Calculated properties

| formula | symmetry | theory | RI (long-wavelength limit) | high-frequency dielectric constant | index of refraction n for 589 nm light | birefringence in the long-wavelength limit | birefringence at 589 nm | Abbe value |
|---|---|---|---|---|---|---|---|---|
| Mg2CdSnCl8 | P2/m | r2SCAN+rVV10 shifted to the HSE06 gap | 1.91 | 3.64 | 1.96 | 0.023 | 0.027 | 23 |